formula  case  method  remark  result
splitting of Hf(NH₂)Cl* into HfCl* + NH₂* on the mixed hafnium/nitrogen-terminated HfN(100) surface  -  RPBE//rev-vdW-DF2  this method puts whole depositions too far uphill; the program warned about an electronic state  ΔEr (each adsorbed species calculated separately) 1.41 eV
clean Ru(0001) surface  reaction MoO2Cl2 → MoO2Cl* + Cl* at a full inhibitor layer of trimethoxy(propyl)silane (bound by Si(nPr)(OMe)3 → SiC6H15O3* + ½ H2; 1.9 per nm²), 1.57 nm² cell  rev-vdW-DF2//r²SCAN+rVV10  not checked against measurements; the inhibitors move aside, over an unknown barrier  ΔE_rxn (separated reactants → adsorbed products) -2.41 eV
cleavage of hydrogen from surface-bound CH₂CHCHCH, with CHCHCHCH and H both staying adsorbed, on C54-TiSi₂(111) terminated by silicon  -  RPBE//rev-vdW-DF2  not checked against measurements; the surface itself rearranges  ΔEr (each adsorbed species calculated separately) 0.25 eV
splitting of AlH(CH₃)F* into AlHF* + CH₃* on the mixed aluminum/iridium-terminated IrAl(110) surface  -  rev-vdW-DF2  this method puts whole depositions too far uphill; a bond is so stretched that an adsorbate may be little more than its pieces  ΔEr (each adsorbed species calculated separately) 0.26 eV
the reaction BBB* → B2* + B* on Ni-terminated δ-Ni2Si(100) (axes b < a < c)  -  r²SCAN+rVV10//rev-vdW-DF2  not checked against measurements  ΔEr (each adsorbed species calculated separately) 0.40 eV
H-terminated Si(001)-(2×1) stepped surface whose SB step edges are rebonded  reaction H* + H* → H2(g) (recombinative desorption) at two neighbouring rebonded atoms at a step's foot (Si-H and Si-H), 4.73 nm² cell  r²SCAN+rVV10  not checked against measurements  energy of reaction to the separated products 2.33 eV; energy change of reaction up to the adsorbed products 2.28 eV; desorption energy of the gaseous product 0.05 eV
the reaction HCOOH* + O* → HCOO* + OH* on Mo(321)  -  r²SCAN+rVV10//rev-vdW-DF2  not checked against measurements  ΔEr (each adsorbed species calculated separately) -0.64 eV
clean Si(001)-2×1  reaction SiH3CH3(g) → SiH2CH3* + H* (dissociative adsorption; SiH2CH3 goes to the Ge atom and H to the Si atom) at neighbouring atoms of two dimers in one row (bare Si and bare Ge), 2.36 nm² cell  rev-vdW-DF2//r²SCAN+rVV10  not checked against measurements; a state with two lone dangling bonds may have a lower, spin-polarized form  reaction energy from separated reactants to product -1.47 eV
reaction W((CH3)3CN)2* → W(CH3C(CH2)(CH3)N)((CH3)3CN)* + H* on Si-terminated tetragonal WSi2(112)  -  RPBE//rev-vdW-DF2  this method puts whole depositions too far uphill  ΔEr (each adsorbed species calculated separately) -0.75 eV
reaction TiHCpCl2* → TiCpCl2* + H* on Al-terminated γ-TiAl(110)  -  rev-vdW-DF2  this method puts whole depositions too far uphill  ΔEr (each adsorbed species calculated separately) -0.26 eV
surface reaction CH₂_ads → CH_ads + H_ads on NiAl(110), Al/Ni termination  -  rev-vdW-DF2  not checked against measurements  ΔEr (each adsorbed species calculated separately) -0.35 eV
F-transfer step from adsorbed CF₂O to the Co(0001) surface, CF₂O* → CFO* + F*  -  RPBE//rev-vdW-DF2  not checked against measurements  ΔEr (each adsorbed species calculated separately) -1.03 eV
H-terminated Ge(001)-(2×1) under −3.0% biaxial strain  reaction H* + H* → H2(g) (recombinative desorption) at the two atoms of one dimer (Ge-H and Ge-H), 2.41 nm² cell  HSE06-D3(BJ)//r²SCAN+rVV10  not checked against measurements  energy of reaction to the separated products 1.39 eV; energy change of reaction up to the adsorbed products 1.29 eV; desorption energy of the gaseous product 0.10 eV
the reaction CH3CO* → CH2CO* + H* on Si-terminated IrSi(011) (axes b < a < c)  -  optB88-vdW//rev-vdW-DF2  not checked against measurements  ΔEr (each adsorbed species calculated separately) 0.44 eV
B-transfer step from adsorbed BBB to the Ir(211) surface, BBB* → B2* + B*  -  RPBE//rev-vdW-DF2  not checked against measurements  ΔEr (each adsorbed species calculated separately) -0.85 eV
amorphous SiO2 with 4.1 OH per nm²  reaction O-H* + (O)2SiHCl* → (O)3SiH* + HCl (later ligand exchange; following O-H* + SiHCl3 → O-SiHCl2* + HCl and then O-H* + O-SiHCl2* → (O)2SiHCl* + HCl; the grafted Si is bonded to two O of the surface), 1.45 nm² cell  RPBE//r²SCAN+rVV10  not checked against measurements; one patch of a glass that a learned potential made  ΔE_rxn (separated products, best site found) 1.00 eV
a-Al₂O₃ slab with 7.2 surface OH per nm²  reaction O-[C6H15Si]* + MoO2Cl2 → O-MoOCl2(O[C6H15Si])* at a full inhibitor layer of butyl(dimethylamino)dimethylsilane (bound by SiMe2(nBu)(NMe2) + H* → SiC6H15* + C2H7N; 2.7 per nm²), less one molecule per cell,, 1.11 nm² cell  r²SCAN+rVV10  not checked against measurements; one patch of a glass that a learned potential made; the reference layer relaxed to a lower form; the slab has a lower form  ΔE_rxn (separated reactants → adsorbed products) -1.31 eV
otherwise clean Si0.75Ge0.25(001)-2×1, strained to the lattice of Si (−1.0%)  reaction Cl* + H* → HCl(g) (recombinative desorption) at the two atoms of one dimer (Si-Cl and Ge-H), 2.36 nm² cell  rev-vdW-DF2//r²SCAN+rVV10  not checked against measurements; one random arrangement of the alloy  energy of reaction to the separated products 2.11 eV; energy change of reaction up to the adsorbed products 1.83 eV; desorption energy of the gaseous product 0.28 eV
the reaction Cu(hfac)2* + H* → Cu(hfac)* + Hhfac* on Al-terminated θ-CuAl2(001)  Hhfac: hexafluoroacetylacetone (enol), hfac: hexafluoroacetylacetonate  RPBE//rev-vdW-DF2  this method puts whole depositions too far uphill  ΔEr (each adsorbed species calculated separately) -0.51 eV
reaction Al(iPr-amd)(CH3)2* → Al(iPr-amd)(CH3)* + CH3* on Al/Co-terminated CoAl(110)  iPr-amd: N,N'-diisopropylacetamidinate  RPBE//rev-vdW-DF2  this method puts whole depositions too far uphill  ΔEr (each adsorbed species calculated separately) -1.26 eV
amorphous Ta2O5 with 4.7 OH per nm²  reaction O-H* + HfCl4 → O-HfCl3* + HCl, 1.27 nm² cell  HSE06-D3(BJ)//r²SCAN+rVV10  not checked against measurements; one patch of a glass that a learned potential made; the slab has a lower form  ΔE_rxn (separated reactants → adsorbed products) -2.03 eV
dissociation step *W(CH₃)₃ → *W(CH₃)₂ + *CH₃ on the (110) facet of W  -  optB88-vdW//rev-vdW-DF2  this method puts whole depositions too far uphill  ΔEr (each adsorbed species calculated separately) -0.83 eV
surface reaction CH₂NH₂_ads → CHNH₂_ads + H_ads on Al₃Sc(111), Al/Sc termination  -  optB88-vdW//rev-vdW-DF2  not checked against measurements  ΔEr (each adsorbed species calculated separately) -0.22 eV
reaction cyclo[CCHCHCHCHCH]* → CHCHCHCHCHC* on N/Ti-terminated TiN(100)  -  r²SCAN+rVV10//rev-vdW-DF2  not checked against measurements  ΔEr (each adsorbed species calculated separately) 1.87 eV